[r2SCAN] monoclinic HfO₂ [P2₁/c], O vacancy, threefold-coordinated O site, +2 charge state (remark: a lower structure may have been missed; this charge state may not be the stable one): distance from the vacant site to O (the nearest O) = 2.15 Å, distance from the vacant site to Hf (the nearest Hf) = 2.26 Å, distance from the vacant site to Hf (the 2nd nearest Hf) = 2.28 Å, distance from the vacant site to Hf (the 3rd nearest Hf) = 2.30 Å, distance from the vacant site to O (the 2nd nearest O) = 2.41 Å, distance from the vacant site to O (the 3rd nearest O) = 2.52 Å